Simulation summary

At the r2SCAN level, Sr₃Zr₂SnO₉ [No. 123] shows a mean electron mass of 0.44 electron masses. At the r²SCAN+rVV10 level, WMo₃S₈ [No. 44] (remark: doubtful) shows a mean electron mass of 0.60 electron masses. According to r2SCAN, Tl₂PbO₃ [No. 63] has a mean electron mass of 0.15 electron masses. At the PBE level, ferroelectric orthorhombic ZrO₂ (remark: doubtful) shows a mean electron mass of 1.99 electron masses. According to r2SCAN, Pb₃HfZrTiO₉ [No. 156] (+1% biaxial strain parallel to (0001)) (remark: doubtful) has a mean electron mass of 1.71 electron masses. According to PBE, InAlO₃ [No. 194] has a mean electron mass of 0.28 electron masses. According to WC, Cs₂PdF₆ [No. 225] has a mean electron mass of 3.86 electron masses. According to PBE, InGaAl2O6 [R3] has a mean electron mass of 0.28 electron masses. At the PBEsol level, cubic BaTiO₃ shows a mean electron mass of 0.56 electron masses. When BaTiO3 (P4mm) is measured, the electron mass is 6.5 m_e. At the r2SCAN level, HfSn₂SiO₈ [No. 47] shows a mean electron mass of 0.32 electron masses. At the AM05 level, AgCuCl₂ [No. 160] shows a mean electron mass of 0.21 electron masses. At the PBE level, wurtzite AlN (uniaxial [0001] strain of -1%) shows a mean electron mass of 0.30 electron masses. At the revPBE level, Zn₂Ga₂O₅ [No. 194] shows a mean electron mass of 0.20 electron masses. According to mBJ, MgCdHgSe3 [P3m1] (-1.6% biaxial strain in the (11-20) plane) has a mean electron mass of 0.15 electron masses. According to GLLB-SC, TaN [I41md] (-2% biaxial strain in the (001) plane) has a mean electron mass of 0.45 electron masses. At the vdW-DF-C09 level, SnGeSeTe [No. 31] (+1.5% biaxial strain parallel to (010)) shows a mean electron mass of 0.23 electron masses.